DFT results

K₄P₂S₆·4H₂O (P2₁/c, monoclinic) was studied in r2SCAN, where its number of electrons in occupied 3p states per K atom equals 6.0, its potassium 3p band centre (filled states only, valence band top at zero) equals -12.68 eV, its number of electrons in occupied 1s states per H atom equals 0.4, its hydrogen 1s band centre (filled states only, valence band top at zero) equals -7.74 eV, its number of electrons in occupied 3p states per P atom equals 2.2 and its phosphorus 3p band centre (filled states only, valence band top at zero) equals -4.61 eV.